SiO2 on the (001) surface of Si0.75Ge0.25 constrained in plane to the silicon lattice, Si vacancy (charge -2; 4.8 Å into the Si0.75Ge0.25 from the interface; nearest its centre are Ge at 1.8 Å, Si at 2.1 Å and Si at 2.1 Å) in a stack; PBEsol on HSE06 geometries (remark: atoms' shifts narrowly missed their lab check; one small model of the interface; the alloy is an ordered stand-in); initial-state Ge 2p BE shift due to the defect for the atom with the lower of 2 distinct values 3.7 Å from its center -0.68 eV; initial-state Ge 2p BE shift due to the defect for the atom with the higher of 2 distinct values 3.7 Å from its center -0.52 eV; initial-state Si 2p binding energy shift due to the defect, for a single atom 3.7 Å from the defect centre -0.62 eV; defect-induced initial-state Si 2p binding-energy shift averaged over 2 atoms 3.8 Å from the defect center (lower-valued of 2 site types at that distance) -0.64 eV; initial-state Si 2p BE shift due to the defect for the atom with the higher of 2 distinct values 3.8 Å from its center -0.53 eV; initial-state Si 2p binding energy shift due to the defect, for a single atom 3.9 Å from the defect centre -0.66 eV